Simulation summary

| formula | symmetry | theory | result |
|---|---|---|---|
| BaRhZnGa | R3m, No. 160 | DFT (r2SCAN) | per-atom electron population of the occupied Ga(4s) states 1.4; mean energy of the filled gallium 4s states measured from the Fermi level -6.81 eV; per-atom electron population of the occupied Ga(4p) states 2.8; mean energy of the filled gallium 4p states measured from the Fermi level -2.77 eV |
| KCu(HSeO3)2Br | P2/c, No. 13 | r²SCAN+U | per-atom electron population of the occupied Se(4p) states 2.1; centroid of the occupied Se 4p PDOS (E_VBM = 0) -5.25 eV; per-atom electron population of the occupied Br(4p) states 5.7; centroid of the occupied Br 4p PDOS (E_VBM = 0) -0.67 eV; per-atom electron population of the occupied O(2p) states 4.8; centroid of the occupied O 2p PDOS (E_VBM = 0) -3.46 eV |
| Sc2Pt5Al | Pbam, No. 55 | DFT (r2SCAN) | per-atom electron population of the occupied Sc(3d) states 1.8; mean energy of the filled scandium 3d states measured from the Fermi level -3.98 eV; per-atom electron population of the occupied Pt(5d) states 9.0; mean energy of the filled platinum 5d states measured from the Fermi level -4.16 eV; per-atom electron population of the occupied Al(3p) states 2.4; mean energy of the filled aluminum 3p states measured from the Fermi level -4.59 eV |
| K2Li14Pb3O14 | Immm, No. 71 | DFT (r2SCAN) | per-atom electron population of the occupied K(3p) states 6.0; centroid of the occupied K 3p PDOS (E_VBM = 0) -12.75 eV; per-atom electron population of the occupied Pb(6s) states 0.9; centroid of the occupied Pb 6s PDOS (E_VBM = 0) -6.38 eV; per-atom electron population of the occupied Pb(6p) states 1.0; centroid of the occupied Pb 6p PDOS (E_VBM = 0) -2.80 eV |
| RaGd2PdO5 | P4/mbm, No. 127 | DFT (r2SCAN) | per-atom electron population of the occupied Gd(5d) states 1.2; centroid of the occupied Gd 5d PDOS (E_VBM = 0) -2.89 eV; per-atom electron population of the occupied Gd(4f) states 7.1; centroid of the occupied Gd 4f PDOS (E_VBM = 0) -3.02 eV; per-atom electron population of the occupied Pd(4d) states 8.6; centroid of the occupied Pd 4d PDOS (E_VBM = 0) -2.35 eV |
| La6Sn2CO | Fm-3m | DFT (r2SCAN) | per-atom electron population of the occupied Sn(5p) states 3.0; mean energy of the filled tin 5p states measured from the Fermi level -1.99 eV; per-atom electron population of the occupied C(2p) states 3.0; mean energy of the filled carbon 2p states measured from the Fermi level -2.05 eV; per-atom electron population of the occupied O(2p) states 4.7; mean energy of the filled oxygen 2p states measured from the Fermi level -5.22 eV |
| TbPt2In | P63/mmc, No. 194 | DFT (r2SCAN) | per-atom electron population of the occupied Tb(5d) states 2.1; mean energy of the filled terbium 5d states measured from the Fermi level -2.92 eV; per-atom electron population of the occupied Pt(5d) states 9.0; mean energy of the filled platinum 5d states measured from the Fermi level -3.26 eV; per-atom electron population of the occupied In(5s) states 1.2; mean energy of the filled indium 5s states measured from the Fermi level -6.30 eV |
| Pt2CoAl | I4/mmm, No. 139 | DFT (r2SCAN) | per-atom electron population of the occupied Pt(5d) states 9.0; mean energy of the filled platinum 5d states measured from the Fermi level -4.02 eV; per-atom electron population of the occupied Co(3d) states 7.7; mean energy of the filled cobalt 3d states measured from the Fermi level -2.37 eV; per-atom electron population of the occupied Al(3p) states 2.4; mean energy of the filled aluminum 3p states measured from the Fermi level -4.63 eV |
| YCrOSe2 | C2/m, No. 12 | DFT (r2SCAN) | per-atom electron population of the occupied Se(4p) states 4.6; mean energy of the filled selenium 4p states measured from the Fermi level -3.63 eV |
| WPt12Ga3 | P4/mmm, No. 123 | DFT (r2SCAN) | per-atom electron population of the occupied W(5d) states 4.7; mean energy of the filled tungsten 5d states measured from the Fermi level -4.27 eV; per-atom electron population of the occupied Pt(5d) states 8.9; mean energy of the filled platinum 5d states measured from the Fermi level -3.73 eV; per-atom electron population of the occupied Ga(4s) states 1.3; mean energy of the filled gallium 4s states measured from the Fermi level -7.05 eV |
| Ba2Ta6O15(SeO3)2 | C2/m, No. 12 | DFT (r2SCAN) | per-atom electron population of the occupied Ba(5p) states 5.9; centroid of the occupied Ba 5p PDOS (E_VBM = 0) -10.38 eV; per-atom electron population of the occupied Ta(5d) states 2.3; centroid of the occupied Ta 5d PDOS (E_VBM = 0) -3.64 eV; per-atom electron population of the occupied Se(4p) states 2.1; centroid of the occupied Se 4p PDOS (E_VBM = 0) -4.85 eV |
| Na3Cr2PuS6 | C2/m, No. 12 | DFT (r2SCAN) | per-atom electron population of the occupied Cr(3d) states 4.6; centroid of the occupied Cr 3d PDOS (E_VBM = 0) -3.03 eV; per-atom electron population of the occupied Pu(6d) states 2.2; per-atom electron population of the occupied Pu(5f) states 5.3; centroid of the occupied Pu 5f PDOS (E_VBM = 0) -0.80 eV; per-atom electron population of the occupied S(3p) states 4.8 |